Computed values

With SevenNet-l3i5 (machine-learned potential), we obtain for Zr$_{3}$Ge$_{3}$N$_{8}$ (space group C2, monoclinic) a volume of 13.0 A^3/atom.

With PBEsol, we obtain for Zr$_{10}$AlGaSn$_{6}$ (space group P$\bar{3}$1m, trigonal) an enthalpy of formation of -0.71 eV/atom.